Computed values

| compound | functional | calculated band gap [eV] | expt. |
|---|---|---|---|
| common salt | revPBE | 5.47 | band gap = 8.5 eV (rock-salt, approximate) |